PBEsol run on ordered Ge0.5Si0.5O2 in Cm, monoclinic, -2% (100) biaxial strain finished: electron effective mass m* = 0.65 mₑ
PBE run on Sr2HfTaO6 in C2/m, monoclinic finished: density of states within about 0.2 eV of the Fermi energy = 0.225 states/eV per atom